Simulation summary

Within revTPSS, a rhenium-for-tungsten substitution (ReW) in tetragonal tungsten digermanide (I4/mmm) (sublattice concentration 1/9) (remark: doubtful: it includes the strain energy of another functional's geometry) is found to have a substitution energy of 0.19 eV.

A germanium-for-carbon substitution (GeC) in Zr3AlC2 MAX phase (6.25% Ge doping) was studied in r²SCAN, where its lattice constant a equals 3.366 Å, its lattice constant c equals 19.98 Å, its mean distance from the doped site to its 6 nearest neighbours equals 2.511 Å and its change in volume per atom equals 2.059 %.

orthorhombic BaAgCuS2 (Cmme) was studied in BEEF-vdW, where its volume equals 22.9 Å³ per atom.

A lutetium-for-scandium substitution (LuSc) (15-fold site) in hexagonal Sc5Si3 (P6_3/mcm) (sublattice concentration 1/30) was studied in r²SCAN, where its substitution energy equals 0.08 eV.

Within SevenNet-0 (machine-learned potential), tetragonal Sc2Pd2Pb (P4/mbm) is found to have a bulk modulus of 96 GPa.

A (001)-cut slab of MoNi2 (thickness ≈ 8 Å, indexed as {0001} in the underlying hexagonal cell) was studied in GAM, where its computed band gap equals 0.00 eV.

Within PET-OMAD-S (machine-learned potential), tetragonal Ca2Sn2AsP (P4mm) is found to have an elastic constant C44 of 9.06 GPa, a Poisson's ratio (Hill average) of 0.313, a longitudinal speed of sound in a polycrystal of 3.982 km/s, a transverse speed of sound in a polycrystal of 2.078 km/s and an elastic Debye temperature of 234.6 K.

The (010) surface of Si3Ge2Sn (Cm) (4.0 Å film, hydrogen-capped) was studied in sX-LDA, where its ionization potential equals 5.29 eV.

Within LDA, the rhombohedral Co3Ga4 (0001) surface (R-3m) (t_film = 19.2 Å) (remark: doubtful: it includes the strain energy of another functional's geometry) is found to have a surface energy of 1.66 J/m².

Within HSE12s, a nanosheet of trigonal Hf2SnS6 (P-31m) (thickness 1 layer) is found to have an ionization potential of 7.36 eV.

Within r2SCAN+D3(BJ), the monoclinic La2Ag2O5 (100) surface (C2/m) (t_film = 12.3 Å) is found to have a surface energy of 0.86 J/m².

Within HSE06, Ga6Al2AsSb7 (Cm) is found to have an energy of formation of -0.27 eV per atom.

Within r2SCAN+SOC, the orthorhombic TaNb2Mo3 (001) surface (Pmma) (t_film = 9.6 Å) is found to have a density of states within about 0.2 eV of the Fermi level of 1.150 states/eV per atom.

Within r2SCAN+D3(BJ), a neutral phosphorus vacancy (VP) in orthorhombic GaAl3N3P (Amm2) (supercell size: 64 atoms, reference: pure elements) (remark: doubtful: it includes the strain energy of another functional's geometry) is found to have a defect formation energy of 0.40 eV.

Within BLYP, the (101) surface of Zr5GaSn2 (I4/mcm) (12.2 Å film) is found to have a work function of 2.88 eV.

A selenium-for-chlorine substitution (SeCl) (site 1 of 2) in trigonal Li6NCl3 (P-3m1) (sublattice concentration 1/12) was studied in LDA (remark: doubtful: the moment doesn't fit the electron count, so bands are partly filled on this k-mesh), where its net spin moment of the cell equals 0.556 μB and its largest spin moment on one atom equals 0.048 μB.

SrCa2Zn2 (Cmmm) was studied in SCAN+rVV10, where its density of states within about 0.2 eV of the Fermi level equals 0.782 states/eV per atom.

The (010) surface of CdHg4ZnS6 (Cm) (6.1 Å film) was studied in LDA, where its electron affinity equals 4.67 eV.

Within PBEsol+D3(BJ), the trigonal Al4P2AsSb (11-20) surface (P3m1) (t_film = 6.0 Å) (remark: doubtful: it includes the strain energy of another functional's geometry) is found to have a surface energy of 0.97 J/m².

Within PBEsol+SOC, the tetragonal MnIr4 (110) surface (I4/m) (t_film = 8.5 Å) (remark: not the ground state; doubtful: it includes the strain energy of another functional's geometry) is found to have a surface energy of 3.47 J/m².

A zinc-for-aluminum substitution (ZnAl) in tetragonal Cu2TlAlSe4 (I-4) (sublattice concentration 1/4) was studied in HSE06, where its computed widest gap near the Fermi level equals 0.617 eV and its computed gap between filled and empty levels equals 0.000 eV.

Within PBEsol, Ta substituting for Sc in Sc2WRh9 (P4/mmm) (1 in 8) is found to have a substitution energy of -0.28 eV.

A selenium-for-phosphorus substitution (SeP) (site 1 of 2) in monoclinic Ga4PAsSb2 (Cm) (sublattice concentration 1/4) was studied in r²SCAN, where its computed widest gap near the Fermi level equals 0.451 eV and its computed gap between filled and empty levels equals 0.000 eV.

W substituting for Hf in HfFe4Al (F-43m) (1 in 4) was studied in r²SCAN, where its density of states within about 0.4 eV of the Fermi level equals 0.636 states/eV per atom, its spin polarisation near the Fermi level equals -2.93 %, its net spin moment of the cell equals 29.84 μB and its largest spin moment on one atom equals 2.259 μB.

the orthorhombic dinickel boride (001) surface (Pnma) (t_film = 12.5 Å) was studied in PBEsol, where its surface energy equals 2.50 J/m².

the tetragonal Cu2SiSe4 (101) surface (I-42m) (t_film = 18.9 Å) was studied in HSE06 (remark: doubtful: it includes the strain energy of another functional's geometry), where its surface energy equals 0.19 J/m².

triclinic Pd13B2 (P-1) was studied in r2SCAN+SOC, where its density of states within about 0.4 eV of the Fermi level equals 0.920 states/eV per atom.

A sheet of NbPo2H (R3m) (1 layer) was studied in HSE06+D3, where its electron affinity equals 3.09 eV.

A zinc-for-aluminum substitution (Zn_Al) (10-fold site) in tetragonal ScV4Al8 (I4/mmm) (sublattice concentration 1/16) was studied in PET-OMat-S (machine-learned potential), where its substitution energy equals 0.57 eV.

Within r²SCAN, a rhenium-for-manganese substitution (ReMn) in tetragonal Sr3Mn2O7 (I4/mmm) (sublattice concentration 1/8) (remark: not the ground state; doubtful) is found to have a substitution energy of 0.02 eV.

Within PBEsol+D3, the monoclinic In3GaPAs3 (010) surface (Cm) (t_film = 10.5 Å) is found to have an ionization potential of 4.92 eV.

Within rVV10, trigonal Nb3PtS8 (P-3m1) is found to have an elastic constant C33 of 46.98 GPa, an elastic constant C44 of 13.43 GPa, a highest zone-centre vibration of the computed cell of 339.8 cm⁻¹ and a Poisson's ratio (Hill average) of 0.285.